1. YNiSb (F-43m): DFT-HSE06 theoretical electronic band gap 0.44 eV
2. Ti2CuLa4O11 (No. 38): DFT-HSE06 theoretical electronic band gap 2.30 eV
3. MoCrYN4 (No. 26): DFT-r2SCAN theoretical electronic band gap 0.62 eV
4. Mg2Cr2S5 (C2/m): r2SCAN+rVV10 theoretical electronic band gap 1.59 eV